Computed values

interfacial Si dangling bond (O₂Si back-bonds) at the Si(111)/SiO$_{2}$ interface, 1.4 Å into the amorphous SiO2 from interface 1, total charge 0, reaction: Si• + HCl → Si-Cl + H
functional: RPBE
remark: one path at one site in one model; not checked against measurements
ΔE$_{rxn}$ (separated reactants → separated products): 0.51 eV

thermal ALD of TiSi2 on Si/Ti-terminated C54-TiSi2(131) (axes a < b < c) from Ti(CH3)2Cp2, then SiH4, then H2, doses: 10 Pa for 2 s then 100 Pa for 10 s then 100 Pa for 10 s, with 5 s purges
functional: a mean-field microkinetic model on r2SCAN+rVV10//rev-vdW-DF2 (worse than guessing on published processes)
remark: this model missed its lab check; the model has no sink for the precursor's carbon, so any that stays limits growth; saturation is unsure, as dense layers rebuild the surface; self-limited growth, with solid SiC favoured
net growth per cycle (GPC) of Si at 400 °C: 1.0 atoms/nm²
net growth per cycle (GPC) of Ti at 400 °C: 0.52 atoms/nm²

lone Mn adatom at a step of Rh(100) whose edge runs along a close-packed row
functional: r2SCAN+rVV10
remark: this method missed its lab check on barriers; the program warned about an electronic state; the slab's magnetism may be an artefact
upper-terrace diffusion barrier (hopping): 0.652 eV
barrier to adatom hopping along the ascending step edge, on the lower terrace side: 0.466 eV
activation energy for hopping down over the step edge, starting at the upper edge: 1.050 eV
ESB for a descending hop (descent transition state relative to terrace transition state): 0.507 eV
E$_{ex}$ for descent of the step (from the upper edge): 1.239 eV
excess energy of the exchange-descent transition state over the terrace-diffusion transition state: 0.696 eV

Zn$_{7}$MgSe$_{8}$ (No. 216), $\mathrm{Cu_{i}}$ defect, ordered alloy, chemical potentials referenced to the elemental phases
functional: r2SCAN with HSE06 band edges
remark: a lower state may be missing; not checked against measurements
defect formation energy with E$_{F}$ halfway between the VBM and CBM: 1.22 eV
favored charge state for the Fermi level at the gap center: 1 e

hafnium in place of an nickel atom in amorphous Ni$_{60}$Nb$_{40}$, average over sites
functional: RPBE on r2SCAN geometries
remark: not checked against measurements; a learned potential made the glass; only 2 sites gave a value
E$_{sub}$ with μ_Hf and μ_Ni set to the bulk elements: 0.91 eV

Al$_{3}$Ta (No. 139), D022, uniaxial [100] tension under a fixed hydrostatic tension of 2 GPa, all other stress components relaxed, stress and strain taken as increments from the hydrostatic state
functional: GGA-PBEsol
true tensile stress at 1% strain: 2.07 GPa
true tensile stress at 2.5% strain: 5.07 GPa
true tensile stress at 5% strain: 9.83 GPa
true tensile stress at 7.5% strain: 14.0 GPa
true tensile stress at 10% strain: 17.3 GPa
true tensile stress at 12.5% strain: 19.7 GPa

bare monoclinic HfO2(001), intact adsorbed Si2H6, coverage 0.95 per nm²
functional: r2SCAN on r2SCAN+rVV10 geometries
remark: the surface is metastable, as it has a lower form; at best metastable, as a reacted form is lower; a bond of the surface opens
change in vacuum level on adsorption (after minus before): -0.26 eV

aqueous scission of the aluminum–nitrogen bond in AlF$_{2}$(H$_{2}$O)-NHAl(OH)$_{2}$(H$_{2}$O) (a molecular model for AlN) by HF in the presence of H$_{3}$O⁺, 3 additional explicit water molecules, 1 M preassociated etchant, incoming ligand binds to the metal first
functional: ωB97M-V/SMD//B3LYP-D4
remark: this method missed its lab check; the change with temperature is unreliable; the metal has fewer neighbors than in many solids, so may react far more easily than its film; the metal may hold too few waters; ωB97M-V's barriers on metals are below measured ones; forms with a further bridge, which can be much lower, were left out
Gibbs free energy barrier at 80 °C (largest rise from the reactants or any preceding minimum): 47.0 kJ/mol
log₁₀(k$_{TST}$/s⁻¹) per bond (80 °C, [preassociated etchant] = 1 M): 5.9